First-principles data

LAK on r2SCAN geometries gives an O atom (bonded to 2 In and 2 Zn; 3.99 Å from the defect) at interstitial H (charge +1; as a hydroxyl; nearest metals Zn at 2.5 Å, Zn at 2.5 Å, Zn at 2.7 Å, Zn at 2.7 Å and In at 2.8 Å) in amorphous In-Zn oxide (In:Zn = 1:2) (remark: such values missed their lab check; a learned potential made the glass) a ¹⁷O C_Q of 2.42 MHz.

LAK on r2SCAN geometries gives an O atom (bonded to 2 In and 1 Zn; 2.78 Å from the defect) at an O vacancy (charge 0; the missing O was bonded to 2 Ga and 1 Zn; nearest metals Ga at 1.5 Å, Ga at 1.7 Å, Zn at 2.1 Å, Ga at 3.2 Å and In at 3.5 Å) in amorphous indium gallium zinc oxide with an atomic ratio of In:Ga:Zn = 10:1:1 (remark: such values missed their lab check; a learned potential made the glass; it may ionize in a larger cell) a ¹⁷O C_Q of 3.00 MHz.

LAK on r2SCAN geometries gives an O atom (bonded to 2 In and 2 Zn; 3.08 Å from the defect) at an O vacancy holding one H (charge -1; as H on metal; the missing O was bonded to 3 In and 1 Zn; nearest metals In at 1.8 Å, In at 2.3 Å, Zn at 2.7 Å, In at 3.7 Å and In at 3.8 Å) in a-InZnO (In:Zn = 2:1) (remark: such values missed their lab check; a learned potential made the glass; it may ionize in a larger cell; metals trap two of the electrons, and in HSE06 such forms are almost never as stable as charge +1) a ¹⁷O C_Q of 3.42 MHz.

r²SCAN predicts that an O atom (neighbours Zn at 1.89 Å (which has 4 O), Zn at 1.98 Å (4 O), Zn at 2.04 Å (3 O), Zn at 2.14 Å (4 O); 2.98 Å from the defect) at interstitial H (charge -1; as H on metal; nearest metals Zn at 1.6 Å, Zn at 1.8 Å, Ga at 3.2 Å, Ga at 3.4 Å and Zn at 3.5 Å) in a-GaZnO (Ga:Zn = 1:2) (remark: such values missed their lab check; a learned potential made the glass; usually not the lowest form at this charge; includes a lasting rearrangement of the glass; the sign means little, as η is near 1) has a ¹⁷O C_Q of -1.87 MHz and an asymmetry parameter η of the electric field gradient tensor of 0.97.